DFT results

According to HSE12, a zinc-on-silver substitution in Ag2V3S6Te in P-62m, No. 189 (site fraction 1/6) has a DOS within ~0.4 eV of E_F of 0.230 states/eV per atom.

According to PBEsol, the neutral strontium vacancy (next to 4 Rh and 4 Si) in Sr2Rh2GeSi in P4mm, No. 99 (24-site supercell) has a DOS within ~0.4 eV of E_F of 0.543 states/eV per atom.

According to SOGGA, CdIrAlSn in Cmc21 has a DOS within ~0.4 eV of E_F of 0.332 states/eV per atom and an energy relative to the composition-weighted average of CdIrSn2 and CdIrAl2 in their Cmcm forms of -2.737 meV per atom.

According to PBEsol, an yttrium-on-lanthanum substitution in LaAuSi in P-6m2, No. 187 (site fraction 1/8) has a DOS within ~0.4 eV of E_F of 0.675 states/eV per atom.

According to HSE06, the neutral silicon vacancy (5-fold site) in ThRuSi3 in I4mm, No. 107 (25-site supercell) has a DOS within ~0.4 eV of E_F of 0.246 states/eV per atom.

According to r2SCAN+SOC, a neutral Nb-on-Au antisite in Nb5Au2 in I4/mmm (35-atom cell) has a DOS within ~0.4 eV of E_F of 0.887 states/eV per atom.

According to HSE06, La2PdCu3Sn4 in C222, No. 21 has a DOS within ~0.4 eV of E_F of 0.359 states/eV per atom.

At the BEEF-vdW level, LaRh2P2 in P3221 shows a DOS within ~0.4 eV of E_F of 0.599 states/eV per atom.